DFT results

According to DFT (r2SCAN), Na$_4$O$_{12}$Si$_3$Sn$_2$ [R$\bar{3}$c] has a formation energy of -2.44 eV per atom.
At the DFT (r2SCAN) level, LaRuSi$_3$ [I4mm] shows a formation energy of -0.73 eV per atom.
At the DFT (r2SCAN) level, MgO$_6$Sc$_2$Si [P2$_1$/c] shows a formation energy of -3.38 eV per atom.
According to DFT (r2SCAN), BiO$_2$Tl [C2/c] has a formation energy of -1.05 eV per atom.